DFT results

zinc-blende InP, P vacancy neighboring substitutional S on the P site (VP–SP), charge +1, spin 1/2, about C1 symmetry, nucleus: P with 4 In at 2.54 to 2.58 Å, 6.43 Å from the atom with the most spin by r2SCAN on HSE06 geometries (remark: this charge is never the stable one; the isotropic part lacks core polarization) → isotropic ³¹P hyperfine coupling a 138 MHz, axial ³¹P hyperfine coupling b (A∥ = a + 2b) 16.4 MHz
zinc-blende GaP (F-43m), substitutional Ge on the P site (GeP), charge 0, spin 1/2, about C1 symmetry, nucleus: P with 4 Ga at 2.36 to 2.39 Å, 3.8 Å from the atom with the most spin by HSE06 hybrid DFT (remark: sensitive to the k-mesh; the isotropic part lacks core polarization) → isotropic ³¹P hyperfine coupling a 36.3 MHz, axial ³¹P hyperfine coupling b (A∥ = a + 2b) 22.9 MHz